Computed values

| formula | space group | system | method | result |
|---|---|---|---|---|
| Y2Pt3PdGe4 | P-4m2, no. 115 | neutral Ge vacancy (V_Ge) (site 3 of 3), 30-atom cell | OFR2 | DOS near EF (about ±0.4 eV) 0.483 states/eV per atom |
| ScNi4Au | F-43m | Zn substituting for Ni, 25% Zn | r2SCAN+rVV10 | DOS near EF (about ±0.4 eV) 0.568 states/eV per atom |
| beta-molybdenum digermanide | I4/mmm, no. 139 | Mo-site Pb (Pb_Mo), 20% Pb | DFT-LDA | DOS near EF (about ±0.4 eV) 0.420 states/eV per atom |
| L12 VCo3 | - | vanadium-site Zn (Zn_V), 1 in 8 | HSE | DOS near EF (about ±0.4 eV) 0.276 states/eV per atom |
| Y2PdIn8 | P4/mmm, no. 123 | In-site Ag (Ag_In) (site 1 of 3), 1 in 24 | SG4 | DOS near EF (about ±0.4 eV) 0.375 states/eV per atom |
| Ti6C2NO3 | C2/m, no. 12 | - | r²SCAN | DOS near EF (about ±0.4 eV) 0.397 states/eV per atom |
| Zr5P2Se4 | C2/m | neutral Se vacancy (6-fold site), 33-atom cell | r2SCAN+D3(BJ) | DOS near EF (about ±0.4 eV) 0.422 states/eV per atom |
| HfZrInAl | P4mm, no. 99 | - | HSE03 | DOS near EF (about ±0.4 eV) 0.575 states/eV per atom |
| YAu2Al4Si | P4/nmm | Pt substituting for Au (5-fold site), 1 in 8 | r²SCAN | DOS near EF (about ±0.4 eV) 0.222 states/eV per atom |
| YGe | Pnma, no. 62 | Ge-site Al (Al_Ge), 1 in 16 | HSE | DOS near EF (about ±0.4 eV) 0.386 states/eV per atom |
| Ta4AlSi | I422 | - | HISS | DOS near EF (about ±0.4 eV) 0.417 states/eV per atom |
| MnFe2Si | Fm-3m | In substituting for Fe, 12.5% In | GGA-PBEsol | DOS near EF (about ±0.4 eV) 0.836 states/eV per atom; degree of spin polarisation around EF 64.42 %; total magnetic moment per cell 14.46 Bohr magnetons; largest single-site spin moment (m_max) 2.517 Bohr magnetons |